First-principles data

PBEsol gives orthorhombic MnV3Cr3Ru (Pmmm, no. 47) a bulk elastic modulus of 265 GPa. r²SCAN predicts that the (110) surface of Ti3RuPd4 (P4/mmm) (11.2 Å film) has a surface energy per unit area of 1.85 J m⁻². PBEsol predicts that neutral Va_B in orthorhombic Sc2Ir5B4 (Fmmm, no. 69) (calculated in a cell of 33 atoms) has a DOS near EF (about ±0.4 eV) of 0.300 states/eV per atom. LDA gives a nanosheet of monoclinic NbTi2Te6 (C2/m, no. 12) (1L) a DOS near EF (about ±0.2 eV) of 0.642 states/eV per atom. HSE06 gives Ge_Si (next to 7 Hf, 1 Ni and 1 Si) in monoclinic Hf3NiSi3 (C2/m, no. 12) (substituted fraction x = 1/18) a DOS near EF (about ±0.4 eV) of 0.320 states/eV per atom. PBEsol+DMFT predicts that Ru_Fe in tetragonal FeNi5P (P4/mmm, no. 123) (substituted fraction x = 1/4) has a largest local d moment surviving at long times in the paramagnet of 2.753 Bohr magnetons and a largest instantaneous d-electron local moment of 2.902 Bohr magnetons. HSEsol predicts that neutral Va_As (site 7 of 8) in rhombohedral In7AlAs8 (R3m, no. 160) (calculated in a cell of 48 atoms) has a computed gap between the highest occupied and lowest unoccupied levels of 0.000 eV and a maximum site-projected spin moment of 0.084 Bohr magnetons. PBEsol+DMFT predicts that tetragonal Hf5Fe4Al (P4/mmm, no. 123) has a largest local d moment surviving at long times in the paramagnet of 0.487 Bohr magnetons and a largest instantaneous d-electron local moment of 1.720 Bohr magnetons. optB88-vdW predicts that the (100) surface plane of tetragonal HfO2 (8.9-Å-thick slab) (remark: doubtful: the cell's symmetry or starting geometry may have kept it from a lower structure) has an E_vac − E_VBM of 5.52 eV. HSE06 predicts that Pb_Ag in monoclinic Ag2SiTe3 (Cm, no. 8) (substituted fraction x = 1/12) has a computed largest spacing between adjacent energy levels near the Fermi level of 0.680 eV and a computed gap between the highest occupied and lowest unoccupied levels of 0.000 eV. PET-OMat-S (machine-learned potential) gives trigonal HgZn2Te3 (P3m1, no. 156) a bulk elastic modulus of 39 GPa. PBEsol predicts that the (110) surface of Ir2PdGa3 (P4/mmm) (8.2 Å film) has a surface energy per unit area of 1.58 J m⁻². HISS predicts that the (100) surface plane of orthorhombic AgCuF3 (Pnma, no. 62) (11.1-Å-thick slab) has a maximum site-projected spin moment of 0.871 Bohr magnetons. PBEsol gives Ca_Pd in PdCoO2 delafossite (substituted fraction x = 1/7) a DOS near EF (about ±0.4 eV) of 0.389 states/eV per atom. r²SCAN predicts that monoclinic ZnAs2 has a formation energy per atom of -0.23 eV atom⁻¹. In the lab, it shows a formation enthalpy of -10 kcal/mol (298 K). HSE06 gives a neutral O interstitial in Pd6AgSb (P4/mmm) (32-atom cell) a DOS near EF (about ±0.4 eV) of 0.434 states/eV per atom.